At the optB88-vdW//rev-vdW-DF2 level, the Co(CO)₂(NO)* fragmentation step giving Co(CO)(NO)* + CO* on a CoAl(110) slab with an Al/Co mixed termination (remark: the same calculation in rev-vdW-DF2 missed its lab check) shows an activation barrier relative to the adsorbed reactant of 0.31 eV.
According to HSE06 on r2SCAN geometries, an O atom (bonded to 2 In and 2 Zn; 2.88 Å from the defect) at interstitial H (charge -1; as H on metal; nearest metals Ga at 1.6 Å, Zn at 1.7 Å, Ga at 3.1 Å, Ga at 3.1 Å and Ga at 3.1 Å) in amorphous InGaZnO4 of low density (5.53 g/cm³) (remark: such values missed their lab check; a learned potential made the glass; usually not the lowest form at this charge) has a nuclear quadrupole coupling constant C_Q of ¹⁷O of 2.26 MHz.
According to r2SCAN molecular dynamics, the recoil ejection of H from the surface of α-cristobalite SiO2(101) with 4.9 OCH3 per nm² (kick along the outward normal to the H atom, which has 1 H-C bond to the surface and is outermost, 1.63 nm² cell at 0 K) (remark: not checked against measurements) has an estimated outward translational energy of the desorbed H atom after a recoil of 4.96 eV of 0.15 eV and an estimated outward translational energy of the desorbed H atom after a recoil of 6.807 eV of 2.05 eV.
At the ωB97M-V//ωB97X-D3(BJ) level, the gas-phase dissociation ZrMeF2 → ZrF2 + CH3 (remark: not checked against measurements; a ground state's spin is unsure) shows a bond dissociation energy (BDE) at 0 K of 3.25 eV.
According to LDA, wurtzite AlN with La on 16.7% of the cation sites ((0001) film at 0% biaxial strain, one quasi-random Al40La8N48 cell) (remark: the same calculation in r2SCAN+rVV10 missed its lab check) has an electronic dielectric constant in the basal plane of 5.57 and an out-of-plane optical dielectric constant (parallel to c) of 5.69.
At the r2SCAN ΔSCF on r2SCAN+rVV10 geometries level, an O atom (in OH; bonded to H, and to 3 Cu of the surface) of reacted HO2 (split into OH (on Cu) and O (on Cu)) on pristine copper (111) substrate (areal coverage of 1.14 per square nanometer) (remark: other products may be lower) shows an O 1s BE (vs. E_F, one-point calibration to experiment) of 531.16 eV.
According to scalar-relativistic LDA, an isolated Mn⁰–Nb⁰ atom pair (lowest-energy state found, classical scattering from the repulsive branch, as a function of c.m. collision energy) (remark: not checked against measurements) has a σ_m at 100 eV of 3.43 Å², a σ_m at 300 eV of 2.29 Å², a σ_m at 1000 eV of 1.34 Å² and a σ_m at 3000 eV of 0.693 Å².
At the r2SCAN+rVV10 level, SiHMe3 adsorbed on bare Co(0001) (coverage 1.19 per nm², intact) (remark: at best metastable, as a reacted form is lower in r2SCAN+rVV10) shows a d_min(H_ads···Co_surf), nonbonded of 2.49 angstrom.
According to DD-RSH-CAM, Na on Si's site in diamond cubic Si [Fd-3m] (remark: a charge may not be stable) has a minimum stable charge q_min of -2 e.
According to r²SCAN, the carbon–silicon complex (CSi–SiC) in 4H-SiC [P6₃mc, No. 186] (4H polytype, charge 0, Cs symmetry, local vibrational mode: the highest of 4) (remark: may lie within the host's longitudinal optical band) has a Δω_harm (²⁸Si→³⁰Si at defect Si) of -2.6 cm^-1.
According to scalar-relativistic r2SCAN, an isolated pair of neutral Ar and Rh atoms (lowest electronic state found) has an ε_HOMO(R = 0.25 Å) of -5.31 eV, an ε_HOMO(R = 0.3 Å) of -5.35 eV, an ε_HOMO(R = 0.35 Å) of -5.80 eV, an ε_HOMO(R = 0.4 Å) of -6.22 eV, an ε_HOMO(R = 0.45 Å) of -5.24 eV and an ε_HOMO(R = 0.5 Å) of -4.38 eV.
According to r²SCAN, an O vacancy in amorphous In2O3 (180-atom sample no. 4) (remark: a learned potential made the glass; not checked against measurements) has a long-range E_m from the lowest-energy site in the +2 charge state of 0.94 eV.
According to ωB97X-D3(BJ), the transition state of the gas-phase abstraction Ru(C6H6)(chd) + CH3 → Ru(cyclo[CH2CHCHCHCHCH])(C6H6) + CH4 (doublet path; chd: 1,3-cyclohexadiene) has an imaginary frequency magnitude of 1542 cm^-1, a Hirshfeld fragment charge (first reactant) of 0.04 e and a net spin population on the first reactant fragment of 0.46.
At the HSE level, O on C's site next to a vacancy of C in C [Fd-3m] (charge -1, spin 3/2, about Cs symmetry, nucleus: O with 2 C at 1.42 Å, part of the defect, 2.05 Å from the atom with the most spin) (remark: the ground state is unsure) shows a ¹⁷O HFC principal value A_ii (lowest in magnitude) of -46.1 MHz, an intermediate-magnitude principal value of the ¹⁷O hyperfine tensor of -47.0 MHz, a ¹⁷O principal hyperfine coupling constant (largest in magnitude) of -66.4 MHz and a core-polarization contribution to the ¹⁷O isotropic hyperfine coupling constant of 4.99 MHz.
At the harmonic transition-state theory on rev-vdW-DF2 level, the elementary step *Ru(acac)2 → *Ru(acac) + *acac on the Ru(101̄5) facet (acac: acetylacetonate) (remark: this method missed its lab check on barriers; the barrier may be too low, as DFT didn't follow the whole path) shows a log10(k_f/s⁻¹) at 200 °C of 9.2, a log10(k_f/s⁻¹) at 300 °C of 9.8, a log10(k_f/s⁻¹) at 400 °C of 10.2 and a log10 of the reverse rate coefficient in s⁻¹ per surface site at 300 °C, for unit coverages of the reacting species of 4.7.
At the rev-vdW-DF2//r2SCAN+rVV10 level, the reaction N-H* + Si2Cl6 → N-Si(SiCl3)Cl2* + HCl on NH₂/NH-terminated amorphous Si₃N₄ (4.3 NH₂/nm², 4.3 NH/nm²) (A = 1.16 nm² per cell) (remark: not checked against measurements; its edge-sharing tetrahedra may be unusually reactive; one patch of a glass that a learned potential made; the adsorbed by-product has given its proton to another atom; the slab has a lower form) shows a ΔE, separated reactants → adsorbed products of -1.12 eV and a by-product desorption energy of 0.81 eV.
At the RPBE on r2SCAN geometries level, Ag migration by the vacancy mechanism in TaC [Fm-3m] (on Ta's site, paired with a vacancy of Ta) (remark: the same calculation in r2SCAN missed its lab check) shows an activation energy for diffusion with a frozen-in vacancy concentration of 4.41 eV.
At the DD-PBE0 level, vacant O site in amorphous In–Zn oxide (In:Zn = 5:1) (174-atom cell, configuration 5, Fermi energy at the conduction band edge, ½O₂ reference) (remark: a learned potential made the glass; not checked against measurements; corrected for the glass's own relaxation) shows an E_form,min + E_mig (long-range), charge +2 of 2.68 eV.
According to ωB97M-V//ωB97X-D3(BJ), the gas-phase silylation Rh(C2H4)2Cp + SiH4 → Rh(C2H4)2(SiH3) + CpH (remark: not checked against measurements; a lower saddle may exist) has a H(TS) − ΣH(isolated starting reactants) at 298 K for step 1 of 2 on the singlet path of 137.3 kJ/mol.
At the r2SCAN with semicore states level, an In atom (bonded to 5 O at 2.02 to 2.26 Å) in amorphous multicomponent oxide with In, Ga and Zn cations in a mole ratio of 2:1:2 (pristine structure from quench run 4) (remark: such values missed their lab check, which had only other elements; a learned potential made the glass) shows a ¹¹⁵In quadrupole coupling C_Q (eQV_zz/h) of 235 MHz.
According to GGA-PBEsol, vacancy-mediated boron diffusion on the silicon sublattice in C54 TiSi₂ [Fddd, No. 70] (path: the lowest for long-range travel along one line) (remark: a rival form or path lies close; not checked against measurements) has an activation energy for migration under hydrostatic strain, volume change -1.5% of 0.750 eV, an activation energy for migration under hydrostatic strain, volume change +1.5% of 0.764 eV, a hopping barrier for (001) biaxial strain of -2% of 0.744 eV, a hopping barrier for (001) biaxial strain of +2% of 0.765 eV, an activation energy for migration with uniaxial stress along [100] giving -1% strain of 0.777 eV and an activation energy for migration with uniaxial stress along [100] giving +1% strain of 0.755 eV.
At the r²SCAN level, Sb on Nb's site in ferroelectric LiNbO3 [R3c] shows a number of unpaired electrons in the +2 charge state of 0.0, a number of unpaired electrons in the +1 charge state of 1 and a number of unpaired electrons in the 0 charge state of 0.0.
At the r2SCAN+rVV10 level, the reaction GaCl3(g) → GaCl2* + Cl* (dissociative adsorption; GaCl2 goes to the Ga atom and Cl to the As atom) at a threefold atom at the trench's edge and the dimer atom that it bears (bare Ga and bare As) on clean GaAs(001)-β2(2×4) (2.55 nm² cell) (remark: this method missed its lab check on barriers; one fragment hasn't reached its own site) shows an activation barrier from the adsorbed state of 1.85 eV and an apparent activation energy (TS relative to the separated reactants) of 0.19 eV.
At the PBE0-D3(BJ) level, the gas-phase reaction SiCl3(OMe) → SiHCl3 + HCHO shows a size of the imaginary frequency along the reaction coordinate at the transition state of 483 cm^-1, a transition-state C-H bond length (bond being broken) of 1.581 angstrom, a transition-state Si-O bond length (bond being broken) of 2.078 angstrom and a transition-state Si-H bond length (bond being formed) of 1.557 angstrom.
At the r2SCAN+rVV10 level, an MFM capacitor at V = 0 (film: Pca21 Hf₀.₅Zr₀.₅O₂ (111), both electrodes: Ru (0001)) (6 cation planes thick, ordered alloy, hcp Ru strained to fit the film, abrupt single-domain model, polarization counted from cubic fluorite, polarized from bottom to top, with one O vacancy in the outermost layer at the top interface, one per 45 Å², neutral cell, planes counted from the interface that the polarization points away from) (remark: not checked against measurements) shows a N(E_F) in cation plane 1 of 0.096 per eV per cation, a N(E_F) in cation plane 2 of 0.0056 per eV per cation, a N(E_F) in cation plane 3 of 0.00028 per eV per cation, a N(E_F) in cation plane 4 of 0.00040 per eV per cation, a N(E_F) in cation plane 5 of 0.0082 per eV per cation and a N(E_F) in cation plane 6 of 0.17 per eV per cation.
At the PBE0-D3(BJ)/SMD//B3LYP-D4 with no outer waters level, the aqueous conversion of [Hf(CHO2)(OH)3(H2O)2] (distorted octahedral, singlet, ligand bound by 1 carboxyl O) to [Hf(CHO2)(OH)3(H2O)] (octahedral, singlet, ligand bound by 2 carboxyl O) (balanced by liquid water; ligand, in any protonation state: formate) (remark: not checked against measurements) shows a standard Gibbs energy change (ΔG°, 25 °C) of 13.4 kJ/mol.
At the ωB97M-V//ωB97X-D3(BJ) level, the gas-phase reaction Ru(EtCp)2 + C6H5OH → Ru(OC6H5)(EtCp) + EtCpH (second reactant: a molecular model of a phenolic hydroxyl; surface modeled: an oxidised carbon mask, or a resist; EtCpH: 1-ethylcyclopentadiene) (remark: not checked against measurements; the saddle lies below the separated products) shows an activation enthalpy ΔH‡ at 298 K for the singlet pathway from isolated reactants of 185.3 kJ/mol.
According to rev-vdW-DF2, c-C(CH₃)CH₂CHCHCHCH/Mo(110) (remark: this method missed its lab check) has a formation energy relative to CH₄(g) and H₂(g) of 4.52 eV.
At the HSE level, the phosphorus–vacancy complex (PN–VN) in α-GaN (charge 0, spin 1/2, about Cs symmetry, nucleus: N with 4 Ga at 1.93 to 1.97 Å, 4.69 Å from the atom with the most spin) shows a principal component of A(¹⁴N) with the smallest absolute value of 26.1 MHz, a ¹⁴N A-tensor eigenvalue of intermediate magnitude of 26.1 MHz, a ¹⁴N HFC tensor principal value of greatest magnitude of 37.1 MHz and a core spin-polarisation contribution to the ¹⁴N Fermi contact term of -3.29 MHz.
According to RPBE, a hydrogen adatom on rhodium (111) (remark: the same calculation in r2SCAN+rVV10 missed its lab check on barriers) has a lowest hopping diffusion barrier of 0.103 eV.
According to PBE0-D3(BJ)//ωB97X-D3(BJ), the gas-phase ion-pair formation e⁻ + Ga(vinyl) → Ga⁺ + C2H3⁻ + e⁻ (remark: not checked against measurements) has a thermodynamic energy threshold E_thr at 0 K of 8.47 eV.
According to one-shot HSE06 on r2SCAN+rVV10 orbitals and geometries, a free-standing (001) film of 6 cation layers cut from θ (C2/m) Al2O3 (indexed on a 11.8 × 2.9 × 5.6 Å cell, 2×1 cell, with 3 HF taken up on each face per 34 Å² cell) (remark: not checked against measurements; some molecules are loosely bound and turn easily; sensitive to the arrangement of H) has an ionisation energy minus that of the adsorbate-free film (taken from the bulk valence band edge, mean of both sides) of 0.35 eV.